Calculated properties

hydroxylated wurtzite ZnO(0001), with 5.6 bridging OH per nm², ordered monolayer of the silanetriol C10H7F17O3Si (O-H* + R-Si(OH)3 → O-Si(OH)2R* + H2O, R = 1H,1H,2H,2H-perfluorodecyl), 3.7 molecules per nm², 2 per cell
functional: rev-vdW-DF2
remark: not checked against measurements; the polar slab has an unscreened field; the silanes aren't cross-linked; protons moved, so the layer isn't quite the equation's product; includes a rearrangement of the surface
reaction energy per molecule relative to the uncoated surface and gas-phase molecules (negative = favorable): -1.97 eV
energy change per unit area on reaction of the gas with the uncoated surface (negative if energy is released): -7.3 eV/nm²

bare RuAl(110), ordered monolayer of the carboxylic acid C12H24O2 (R-COOH → RCOO* + ½ H2, R = undecyl), 3.99 molecules per nm², 1 per cell
functional: r²SCAN+rVV10 on rev-vdW-DF2 geometries
remark: not checked against measurements; r2SCAN+rVV10's magnetism here may be an artefact
reaction energy per molecule relative to the uncoated surface and gas-phase molecules (negative = favorable): -2.20 eV
work function of the bare surface: 4.80 eV

bare AlN(10-10), ordered monolayer of the amine C4H11N (R-NH2 → RNH2*, R = butyl), 4.32 molecules per nm², 2 per cell
functional: rev-vdW-DF2
remark: not checked against measurements; protons moved, so the layer isn't quite the equation's product
reaction energy per molecule relative to the uncoated surface and gas-phase molecules (negative = favorable): -2.69 eV
energy change per unit area on reaction of the gas with the uncoated surface (negative if energy is released): -11.6 eV/nm²

(111) face of bare silver, ordered monolayer of the phosphonic acid C11H26NO3P (R-PO(OH)2 → RPO3H* + ½ H2, R = 11-aminoundecyl), coverage 3.47 molecules nm⁻², 1 per surface cell
functional: rev-vdW-DF2
remark: not checked against measurements
reaction energy per molecule relative to the uncoated surface and gas-phase molecules (negative = favorable): -1.99 eV
energy change per unit area on reaction of the gas with the uncoated surface (negative if energy is released): -6.9 eV/nm²
work function of the bare surface: 4.81 eV

bare Re(0001), ordered monolayer of the amine C4H11N (R-NH2 → RNH2*, R = butyl), 3.81 molecules per nm², 1 per cell
functional: optB88-vdW on rev-vdW-DF2 geometries
remark: not checked against measurements
reaction energy per molecule relative to the uncoated surface and gas-phase molecules (negative = favorable): -1.43 eV

(111) face of bare platinum, ordered monolayer of the amine C18H39N (R-NH2 → RNH2*, R = octadecyl), coverage 3.75 molecules nm⁻², 1 per surface cell
functional: r²SCAN+rVV10 on rev-vdW-DF2 geometries
remark: not checked against measurements
reaction energy per molecule relative to the uncoated surface and gas-phase molecules (negative = favorable): -2.76 eV
work function of the bare surface: 5.84 eV

bare tetragonal SrTiO3(001), TiO2-ended, ordered monolayer of the alcohol C12H26O (R-OH → RO* + H*, R = dodecyl, H* on a surface anion), coverage 3.3 molecules nm⁻², 1 per surface cell
functional: r²SCAN+rVV10 on rev-vdW-DF2 geometries
remark: not checked against measurements
reaction energy per molecule relative to the uncoated surface and gas-phase molecules (negative = favorable): -2.54 eV

(111) face of bare iridium, ordered monolayer of the thiol C11H25NS (R-SH → RS* + ½ H2, R = 11-aminoundecyl), coverage 5.24 molecules nm⁻², 1 per surface cell
functional: r²SCAN+rVV10 on rev-vdW-DF2 geometries
remark: not checked against measurements; a thicker slab probably binds a little more strongly
reaction energy per molecule relative to the uncoated surface and gas-phase molecules (negative = favorable): -2.65 eV

pristine (10-10) face of GaN, ordered monolayer of the thiol C11H25NS (R-SH → RS* + H*, R = 11-aminoundecyl, H* on a surface anion), coverage 4.06 molecules nm⁻², 2 per surface cell
functional: BEEF-vdW on rev-vdW-DF2 geometries
remark: not checked against measurements
reaction energy per molecule relative to the uncoated surface and gas-phase molecules (negative = favorable): -3.20 eV

(111) face of bare aluminum, ordered monolayer of the carboxylic acid C9H18O2 (R-COOH → RCOO* + ½ H2, R = octyl), coverage 3.63 molecules nm⁻², 1 per surface cell
functional: r²SCAN+rVV10 on rev-vdW-DF2 geometries
remark: not checked against measurements; a thicker slab binds a little more weakly
reaction energy per molecule relative to the uncoated surface and gas-phase molecules (negative = favorable): -2.35 eV

bare β-Ga2O3(010), ordered monolayer of the amine C8H19N (R-NH2 → RNH2*, R = octyl), coverage 2.91 molecules nm⁻², 2 per surface cell
functional: r²SCAN+rVV10 on rev-vdW-DF2 geometries
remark: not checked against measurements; the uncoated surface has a lower, rebuilt form; includes a rearrangement of the surface
reaction energy per molecule relative to the uncoated surface and gas-phase molecules (negative = favorable): -2.43 eV

pristine (100) face of MgO, ordered monolayer of the sulfonic acid C18H38O3S (R-SO3H → RSO3* + H*, R = octadecyl, H* on a surface anion), coverage 4.55 molecules nm⁻², 2 per surface cell
functional: rev-vdW-DF2
remark: not checked against measurements
reaction energy per molecule relative to the uncoated surface and gas-phase molecules (negative = favorable): -3.44 eV
energy change per unit area on reaction of the gas with the uncoated surface (negative if energy is released): -15.6 eV/nm²

(111) face of bare rhodium, ordered monolayer of the carboxylic acid C7H6O2 (R-COOH → RCOO* + ½ H2, R = phenyl), coverage 3.22 molecules nm⁻², 1 per surface cell
functional: optB88-vdW on rev-vdW-DF2 geometries
remark: not checked against measurements
reaction energy per molecule relative to the uncoated surface and gas-phase molecules (negative = favorable): -1.27 eV